DFT results

With PET-MAD-S 1.6 (machine-learned potential), we obtain for BiTe (Fm$\bar{3}$m, #225) (remark: doubtful: it includes the strain energy of another functional's geometry) a ΔE relative to P$\bar{3}$m1 of 153.8 meV atom⁻¹.